Q: What does MACE-MPA-0 (machine-learned potential) give for a neutral Ir antisite on the Y site in Y2IrNi [P4/mmm] (32-site supercell, all Δμ = 0 relative to the elemental phases)?
A: The defect formation energy is 2.41 eV.

Task: estimate the HSE06 result for the (110) surface of Tl2Cu2SnSe4 [Fmm2] (4.0 Å film).
Answer: mean distance to the nearest neighbour 2.495 Å, distance between the film's outermost nuclei 3.123 Å and shortest distance between two atoms 2.303 Å

Q: What does OFR2 give for a (1 0 0)-oriented surface of Mg6AuGa [I4/mmm] (12.3 Å thick film)?
A: The work function is 3.82 eV.

Q: What does r2SCAN give for a neutral missing Sb atom in Rb4Au2SbBi [Amm2] (calculated in a cell of 32 atoms) (remark: doubtful)?
A: The calculated widest gap near the Fermi level is 0.630 eV.